Calculated properties

HfTiBiP (space group P-3m1, trigonal)
functional: r2SCAN meta-GGA
Re(ε) at 633 nm: 3.1
imaginary part of the dielectric function at 633 nm: 17

Sc2Au2Zn (space group P4/mbm, tetragonal)
functional: r2SCAN meta-GGA
Re(ε) at 633 nm: -3.3
imaginary part of the dielectric function at 633 nm: 15

YMg5Rh2 (space group Immm)
functional: r2SCAN meta-GGA
Re(ε) at 633 nm: -11
imaginary part of the dielectric function at 633 nm: 12

TiRuSi (space group Ima2, orthorhombic)
functional: r2SCAN meta-GGA
Re(ε) at 633 nm: 13
imaginary part of the dielectric function at 633 nm: 30